According to DFT (LDA), the point defect Zn_Cu in orthorhombic Ca1 Cu1 La1 Se2 Te1 in Cmcm (1 of 6 replaced) (remark: doubtful: it includes the strain energy of another functional's geometry) has a substitution energy of 0.29 eV. At the hybrid DFT (HSE06) level, the (110) surface of Cs3IrH6 in Fm-3m (6.3 Å film) shows an electron affinity of 1.04 eV. According to DFT (r2SCAN), a (101)-oriented tetragonal Ca1 Ir2 Zn4 surface in I4/mmm (12.3-Å-thick slab) has a surface energy of 1.53 J/m². At the DFT (PBEsol) level, the neutral point defect V_O in monoclinic H1 K1 O1 in P21/c (24-atom host supercell, chemical potentials taken from the elemental phases) shows a formation energy of 3.94 eV. At the hybrid DFT (HSE06) level, the (100) surface of Fe8Pt in I4/mmm (17.1 Å film) shows a magnetic moment of 2.66 μB per atom. At the DFT (r2SCAN) level, the point defect Pb_Al in tetragonal Al2 Ir1 Ta1 in P4/mmm (1 of 16 replaced) shows a lattice constant a of 2.932 Å, a lattice constant c of 7.111 Å, a mean distance from the doped site to its 13 nearest neighbours of 2.904 Å and a change in volume per atom of 2.143 %. According to DFT (r2SCAN), Sn substituting for Al in Ca2Ni3AlSi4 in P-4m2 (1 in 4) has a substitution energy of 1.07 eV. At the GAM level, rhombohedral Cu1 Rh2 Sr3 in R-3c shows a density of states within about 0.4 eV of the Fermi level of 0.700 states/eV per atom. According to HSE12s, Ti3Rh2Pd in P4/mmm has a theoretical band gap of 0.00 eV. At the DFT (LDA) level, an ultrathin sheet of monoclinic Al1 B7 N4 P4 in Cm (layer count 2) shows a density of states within about 0.2 eV of the Fermi level of 0.073 states/eV per atom. At the DFT (r2SCAN) level, the point defect Pb_Ag in tetragonal Ag2 Au4 La1 in I4/mmm (doped with 25% lead) shows a density of states within about 0.4 eV of the Fermi level of 0.392 states/eV per atom. According to DFT (PBEsol), a neutral Pt-on-Ni antisite (next to 4 Co, 4 Ni and 4 Pt) in Co3Pt2Ni3 in P-4m2 (32-atom cell) has a density of states within about 0.4 eV of the Fermi level of 1.222 states/eV per atom, a spin polarisation near the Fermi level of -51.58 %, a net spin moment of the cell of 31.68 μB and a largest spin moment on one atom of 1.832 μB. At the DFT (PBEsol) level, a (0001)-oriented rhombohedral Mo1 V4 surface in R-3m (4.3-Å-thick slab) shows a density of states within about 0.2 eV of the Fermi level of 1.193 states/eV per atom. At the PBEsol+D3(BJ) level, MgCdTeSe in Cc shows a hole mass (harmonic mean over directions) of 0.303 m_e. At the hybrid DFT (HSE06) level, a (100)-oriented orthorhombic Cs1 H1 O1 surface in Pnma (8.8-Å-thick slab) shows an ionization energy of 4.58 eV. According to hybrid DFT (HSE06), a neutral C interstitial in V15Rh in Pm-3m (32-atom cell) has a density of states within about 0.4 eV of the Fermi level of 0.933 states/eV per atom. At the DFT (LDA) level, the (010) surface of La2Co2Ge2N in C2/m (3.9 Å film) shows a work function of 3.75 eV. At the HISS level, a neutral C vacancy (next to 2 Si and 2 W) in WTi2SiC4 in Pm (32-atom cell) shows a density of states within about 0.4 eV of the Fermi level of 0.227 states/eV per atom. At the SOGGA11 level, the point defect Cl_O in cubic Bi1 Cu3 O4 in Pm-3n (1 of 16 replaced) (remark: doubtful: it includes the strain energy of another functional's geometry) shows a substitution energy of 1.58 eV. According to r2SCAN+rVV10, a (100)-oriented tetragonal La1 O1 P1 Zn1 surface in P4/nmm (6.0-Å-thick slab) has a theoretical smallest direct gap of 1.107 eV. In the lab, bulk La1 O1 P1 Zn1 (P4/nmm) shows a band gap of 1.5 eV (approximate). At the optB88-vdW level, cubic Ge1 Ni7 in Fm-3m shows a density of states within about 0.4 eV of the Fermi level of 1.291 states/eV per atom, a spin polarisation near the Fermi level of -36.95 % and a largest spin moment on one atom of 0.519 μB. According to DFT (PBEsol), a (001)-oriented film of Fe2 Ni6 Pd1 (approximately 7 Å thick, indexed in the ordered unit cell, with Mn on the outermost Ni sites) has a work function of 3.88 eV. At the SCAN0 level, the point defect Zr_Mg in rhombohedral magnesium carbodiimide in R-3m (1 of 16 replaced) shows a theoretical widest gap near the Fermi level of 3.549 eV, a theoretical gap between filled and empty levels of 2.446 eV, a net spin moment of the cell of 2 μB and a largest spin moment on one atom of 1.178 μB. At the DFT (r2SCAN) level, a (110)-oriented magnesium metasilicate post-perovskite surface in Cmcm (7.7-Å-thick slab) shows an electron affinity of 2.77 eV.